Simulation summary

r2SCAN+rVV10 predicts that PuAc$_{2}$Tl$_{3}$Se$_{6}$ (space group C2/m) has a conduction-band effective mass of 13.00 m0.

r²SCAN gives FrScSe$_{2}$O$_{8}$ (space group P$\bar{3}$) a conduction-band effective mass of 2.10 m0.

r2SCAN+rVV10 gives TcSrO$_{4}$I (space group C2/m) a conduction-band effective mass of 4.00 m0.

r2SCAN+rVV10 predicts that C$_{12}$H$_{18}$ClNO$_{2}$ (space group P2$_{1}$) has a conduction-band effective mass of 2.30 m0.

r2SCAN+rVV10 predicts that HgCs$_{2}$Po (space group Fm$\bar{3}$m) has a conduction-band effective mass of 0.32 m0.

r2SCAN+U+rVV10 predicts that MoCoTeO$_{6}$ (space group P2$_{1}$2$_{1}$2) has a conduction-band effective mass of 1.70 m0.

r²SCAN predicts that CaTa$_{2}$O$_{21}$P$_{6}$ (space group C2/m) has a conduction-band effective mass of 1.60 m0.

r2SCAN+rVV10 gives KScIn2Br6 (space group R-3) a conduction-band effective mass of 3.50 m0.

r2SCAN+U+rVV10 predicts that MnPb$_{2}$BaCl$_{8}$ (space group P2/m) has a conduction-band effective mass of 0.82 m0.

r2SCAN+rVV10 predicts that Ba4In2Te2S5 (space group P4/mbm) has a conduction-band effective mass of 2.70 m0.

r²SCAN gives tetragonal tungsten bronze Ta$_{4}$ZrBa$_{3}$O$_{15}$ a conduction-band effective mass of 0.92 m0.

r2SCAN+rVV10 predicts that Rb3CuMg2Br9 (space group C2/m) has a conduction-band effective mass of 1.70 m0.

r2SCAN+U gives U$_{3}$O$_{8}$ (space group Cmmm) a conduction-band effective mass of 37.00 m0.

r²SCAN gives AgBSe$_{2}$ (space group I$\bar{4}$2d) a conduction-band effective mass of 0.29 m0.

r2SCAN+rVV10 predicts that SnAu$_{2}$BaSeS$_{3}$ (space group P1) has a conduction-band effective mass of 0.40 m0.

r2SCAN+U+rVV10 predicts that NiMgRbCl$_{6}$ (space group C2) has a conduction-band effective mass of 6.10 m0.

r²SCAN gives F5K3Zn (space group I4/mcm) a conduction-band effective mass of 0.63 m0.

r2SCAN+U+rVV10 gives NiPbRb$_{2}$Cl$_{6}$ (space group Fm$\bar{3}$m) a conduction-band effective mass of 4.20 m0.

r²SCAN predicts that CaBa$_{2}$O$_{2}$F$_{2}$ (space group I4/mmm) has a conduction-band effective mass of 0.52 m0.

r2SCAN+rVV10 gives Si$_{2}$As$_{2}$O$_{7}$ (space group P$\bar{1}$) a conduction-band effective mass of 1.80 m0.

r2SCAN+rVV10 predicts that Cs2Ce2S5 (space group Cmce) has a conduction-band effective mass of 21.00 m0.

r²SCAN predicts that AgYOS (space group R$\bar{3}$m) has a conduction-band effective mass of 0.49 m0.

r²SCAN gives CaHf(AsO4)2 (space group I-4m2) a conduction-band effective mass of 0.47 m0.

r²SCAN predicts that PdNaKF$_{6}$ (space group P312) has a conduction-band effective mass of 21.00 m0.